DFT results

r²SCAN on HSE06 geometries run on monoclinic HfO2 [P21/c], interstitial Cu, charge 0, spin 1/2, about C1 symmetry, nucleus: Hf with 7 O at 2.08 to 2.26 Å and 1 Cu at 2.70 Å, 2.7 Å from the atom with the most spin (remark: hardly checked against measurements for such a metal; this charge is never the stable one; the orbital term is left out, and may be large; the isotropic part lacks core polarization) finished: ¹⁷⁷Hf Fermi contact hyperfine interaction = -6.55 MHz, ¹⁷⁷Hf anisotropic hyperfine parameter b (A∥ = a + 2b) = 3.41 MHz
r²SCAN+rVV10 run on W (110), bare, reaction Hf(NEtMe)4 → C12H31HfN4* + H* (by C-H scission; Hf(NEtMe)4 = tetrakis(ethylmethylamido)hafnium) at a full inhibitor layer of ethanol (bound by EtOH → C2H5O* + ½ H2; 6.7 per nm²), 1.48 nm² surface unit cell (remark: not checked against measurements; the inhibitors move aside, over an unknown barrier) finished: ΔE, separated reactants → adsorbed products = 0.63 eV